TaCuAg2Te4 [P-42m] / r²SCAN / mean electron effective mass 1.03 m_e
NiAs-type CrS [P63/mmc], on the lattice of NbS / BLYP / density of states within about 0.2 eV of the Fermi level 0.666 states/eV per atom / mean Fermi velocity 3.201 10⁵ m/s / spin polarisation near the Fermi level 20.37 % / largest spin moment on one atom 3.529 μB; vs observed: unstrained CrS (monoclinic, C2/c): ordered moment 3.4 μB (for Cr, neutron diffraction)
SrCaPb2TeS3 [Pm] / r²SCAN / static dielectric constant 32.4
CuHg2BS4 [I-4], -0.75% uniaxial strain along [100] / r²SCAN / lowest optical phonon at the zone centre (negative if imaginary) 34.56 cm⁻¹